| formula | space group | system | theory | E_vac − EF [eV] |
|---|---|---|---|---|
| CaCoSi | P4/nmm | (100) surface, 5.8 Å film | DFT (r2SCAN) | 2.80 |
| (110) CsCl-type uranium antimonide surface | - | 13.0-Å-thick slab | PBEsol+SOC | 3.85 |
| (100) V5Ga3 surface | I-4m2 | 3.6-Å-thick slab | DFT (r2SCAN) | 4.18 |
| (11-20) Ti2Ta2Ru3Cu surface | R3m | 4.4-Å-thick slab | hybrid DFT (HSE06) | 4.36 |